Simulation summary

| compound | space group | case | functional | calculated energy gap [eV] | experimental value |
|---|---|---|---|---|---|
| α-SnO | No. 129 | - | HSEsol | 0.84 | band gap = 0.7 eV (indirect, optical absorption) |
| CoRu | R-3m | (11-20) surface, 9.0 Å film | DFT (PBEsol) | 0.00 | - |